Task: estimate the GLLB-SC result for HfGeSi<sub>2</sub>O<sub>8</sub> (space group Imm2) (-2% biaxial strain in the (001) plane).
Answer: CBM effective mass 0.43 m_e